DFT results

Crystal & Space group & System & Theory & Remark & E_vac − E_CBM [eV] \\
\hline
tetragonal LaTeF(100) & #129 & 10.6 Å slab & r²SCAN+rVV10 & - & 2.88 \\
trigonal CdMnTe₂(11-20) & #164 & 4.1 Å slab & DFT-PBEsol & - & 4.51 \\
Sb₂SeTe₂ & - & selenium-site sulfur in a sheet, site fraction 1/7 & DFT-PBEsol & doubtful & 4.33 \\
tetragonal Y₂Si₃N₄O₃(100) & #113 & 3.8 Å slab & WC & - & 2.25 \\